* CsBaIr in Pnma: PBE average volume per atom 35.2 Å³/atom
* Fe₃OsSb₈ in P2/m, #10: r2SCAN average volume per atom 21.0 Å³/atom